Computed values

compound, system, theory, remark, calculated mean energy of the 2nd-lowest majority-channel V d in-gap level relative to the valence band top [eV], calculated bottom of the second-lowest majority-spin V d level in the gap (above the valence band edge) [eV], calculated top of the second-lowest majority-spin V d level in the gap (above the valence band edge) [eV], occupancy of the next-to-lowest majority-spin V d level within the gap [%], share on V of the second-lowest majority-spin V d level in the gap [%]
4H-SiC (P63mc) at a substitutional V doping level of 7.6×10²⁰/cm³ (1.56% of Si lattice sites), "periodic neutral impurity centers of C1h symmetry, pseudo-cubic site with a first shell of 4 C, pristine r2SCAN lattice vectors, non-SOC calculation", TASK on r2SCAN geometries, "not checked against measurements; another form is close in energy, and other methods may prefer it", 1.91, 1.88, 1.94, 0.0, 85
"β-Ga2O3:V (C2/m, [V] = 6.3×10²⁰ cm⁻³, on 1.67% of Ga sites)", "uncharged dopants in a regular array, each next to 6 oxygen atoms, r2SCAN lattice as before doping, SOC ignored", LAK on r2SCAN geometries, not checked against measurements, 2.23, 2.23, 2.24, 100, 85